Computed values

formula & space group & case & method & maximum host-atom displacement [Å] \\
\hline
Co$_{2}$Pt$_{2}$Ni$_{3}$ & #12 & neutral interstitial O atom, 28-atom supercell & DFT-r2SCAN & 0.378 \\
Fe$_{5}$Co$_{3}$B$_{8}$ & #6 & neutral B vacancy (site 3 of 8), 32-atom supercell & DFT-PBEsol & 0.070 \\
monoclinic Ba$_{2}$CoSi$_{2}$O$_{7}$ & - & neutral interstitial H atom, 24-atom supercell & DFT-HSE06 & 1.135 \\
Sc$_{2}$SeS & #160 & neutral interstitial C atom, 52-atom supercell & DFT-r2SCAN & 0.280 \\
Sc5Ir3 & P-1 & neutral Ir interstitial, 32-atom cell & DFT-r2SCAN & 0.246 \\
Sc$_{5}$Te$_{2}$ & #63 & neutral Te self-interstitial, 28-atom supercell & DFT-r2SCAN & 0.828 \\
La$_{6}$SnO$_{12}$ & #148 & neutral O vacancy (next to 1 Sn), 38-atom supercell & DFT-r2SCAN & 0.251 \\
Sr$_{4}$TaTi$_{3}$O$_{12}$ & #229 & neutral interstitial B atom, 40-atom supercell & DFT-r2SCAN & 0.394 \\
Cu$_{3}$Si & #12 & neutral interstitial C atom, 32-atom supercell & DFT-r2SCAN & 0.195 \\
La$_{2}$Ni$_{3}$GaGe$_{4}$ & #115 & neutral Ge self-interstitial, 30-atom supercell & DFT-r2SCAN & 0.808 \\
Ba$_{2}$Mg$_{2}$Sb$_{3}$ & #2 & neutral interstitial H atom, 28-atom supercell & DFT-r2SCAN & 0.229 \\
La2Ru2Zn & C2/m & neutral Zn interstitial, 30-atom cell & DFT-r2SCAN & 1.132 \\
NbCrPt$_{6}$ & #123 & neutral interstitial H atom, 32-atom supercell & DFT-r2SCAN & 0.084 \\
Li$_{2}$BiSbTe$_{4}$ & #10 & neutral interstitial F atom, 32-atom supercell & DFT-r2SCAN & 0.433 \\
Ti$_{2}$TaW$_{2}$N$_{5}$ & #156 & neutral interstitial O atom, 40-atom supercell & DFT-r2SCAN & 0.152 \\
TiHfCN & P4/mmm & neutral C interstitial, 32-atom cell & DFT-r2SCAN & 0.325 \\
Zr$_{4}$NbN$_{5}$ & #166 & neutral interstitial C atom, 30-atom supercell & DFT-r2SCAN & 0.598 \\
Mo$_{3}$Zn & #223 & neutral interstitial O atom, 32-atom supercell & DFT-r2SCAN & 0.201 \\
InAl$_{5}$N$_{5}$P & #8 & neutral P on the N site (site 4 of 5), 36-atom supercell & DFT-r2SCAN & 0.370 \\
Cs$_{2}$NaInH$_{6}$ & #225 & neutral interstitial Cu atom, 40-atom supercell & DFT-PBEsol & 0.846 \\
Ba$_{4}$RhO & #10 & neutral Rh self-interstitial, 24-atom supercell & DFT-r2SCAN & 0.746 \\
TlMnSbI$_{6}$ & #149 & neutral interstitial H atom, 27-atom supercell & DFT-r2SCAN & 0.703 \\
NbSe2ICl & P-1 & neutral Se vacancy (site 2 of 2), 30-atom cell & r²SCAN+D3(BJ) & 0.981 \\
CsCuF$_{3}$ & #140 & neutral interstitial H atom, 30-atom supercell & DFT-r2SCAN & 0.667 \\
Ti$_{6}$ZnSn & #200 & neutral interstitial H atom, 32-atom supercell & DFT-r2SCAN & 0.062 \\
La$_{2}$PoH$_{4}$ & #166 & neutral La self-interstitial, 49-atom supercell & DFT-r2SCAN & 0.862 \\
VAl$_{4}$O$_{7}$ & #63 & neutral O vacancy (site 3 of 3), 24-atom supercell & DFT-HSE06 & 0.174 \\
Cd$_{6}$HgS$_{4}$Se$_{3}$ & #160 & neutral S self-interstitial, 42-atom supercell & DFT-r2SCAN & 1.096 \\
Sr$_{3}$GeSe$_{4}$ & #31 & neutral interstitial O atom, 32-atom supercell & DFT-HSE06 & 0.844 \\
CrMn2C & Cmcm & neutral O interstitial, 24-atom cell & DFT-r2SCAN & 2.321 \\
Ba$_{2}$Al & #139 & neutral Ba self-interstitial, 27-atom supercell & DFT-r2SCAN & 1.951 \\
Sr3Zn3Al & P-1 & neutral Zn vacancy (next to 2 Zn), 28-atom cell & DFT-r2SCAN & 0.238 \\